Q: What does r²SCAN give for Dy2Te4SO14 (space group P-1)?
A: The ΔEf is -1.9 eV/atom.

Task: estimate the r²SCAN+rVV10 result for YInS2 (space group R3m, no. 160).
Answer: ΔEf -1.6 eV/atom

Task: estimate the r²SCAN result for Ag2Pb2NpO6 (space group C2/m, no. 12).
Answer: ΔEf -1.6 eV/atom

Task: estimate the r²SCAN result for Lu3TaO7 (space group Cmcm).
Answer: ΔEf -3.6 eV/atom

Q: What does r²SCAN+rVV10 give for Ag5InTe6 (space group C2/m, no. 12)?
A: The ΔEf is -0.1 eV/atom.

Task: estimate the r²SCAN+U result for MnV4O12 (space group C2, no. 5).
Answer: ΔEf -2.1 eV/atom

Task: estimate the r²SCAN+rVV10 result for Ni(BrO4)2·6H2O (space group P-3, no. 147).
Answer: ΔEf -0.6 eV/atom

Q: What does r²SCAN give for ZrPd5Zn4 (space group P4/mmm, no. 123)?
A: The ΔEf is -0.6 eV/atom.

Q: What does r²SCAN give for La6FePd2 (space group P2_1/c, no. 14)?
A: The ΔEf is -0.3 eV/atom.

Task: estimate the r²SCAN result for YFe2Ga3 (space group Cmcm, no. 63).
Answer: ΔEf -0.3 eV/atom

Q: What does r²SCAN+rVV10 give for Ac5GaTe8 (space group I-4, no. 82)?
A: The ΔEf is -1.7 eV/atom.

Task: estimate the r²SCAN result for ScCu8Zn4 (space group I4/mmm, no. 139).
Answer: ΔEf -0.1 eV/atom

Q: What does r²SCAN+rVV10 give for CsDyS2 (space group P6_3/mmc, no. 194)?
A: The ΔEf is -2.2 eV/atom.

Task: estimate the r²SCAN+rVV10 result for PCl3 (space group Pnma).
Answer: ΔEf -0.9 eV/atom

Q: What does r²SCAN+rVV10 give for K5As4 (space group C2/m, no. 12)?
A: The ΔEf is -0.6 eV/atom.
Experiment gives K5As4 (C2/m) a formation enthalpy of -452.7 kJ/mol (298 K).

Q: What does r²SCAN give for NiSiAsP2 (space group Cm, no. 8)?
A: The ΔEf is -0.2 eV/atom.

Task: estimate the r²SCAN+rVV10 result for C10H12N4O (space group P2/c, no. 13).
Answer: ΔEf -0.1 eV/atom

Task: estimate the r²SCAN+rVV10 result for RbAu2As (space group Cmcm).
Answer: ΔEf -0.3 eV/atom

Task: estimate the r²SCAN result for CaAu2Zn (space group Pnma, no. 62).
Answer: ΔEf -0.6 eV/atom

Q: What does r²SCAN give for BaNiAs2 (space group Fmm2, no. 42)?
A: The ΔEf is -0.8 eV/atom.

Task: estimate the r²SCAN result for Hf2CAs (space group P6_3/mmc, no. 194).
Answer: ΔEf -1.1 eV/atom

Task: estimate the r²SCAN+U result for K3SrPu2O9 (space group Cm).
Answer: ΔEf -2.5 eV/atom

Task: estimate the r²SCAN+rVV10 result for C24H20BRb (rubidium tetraphenylborate) (space group I-42m, no. 121).
Answer: ΔEf 0.0 eV/atom

Task: estimate the r²SCAN result for LiY6In5 (space group Cmmm).
Answer: ΔEf -0.6 eV/atom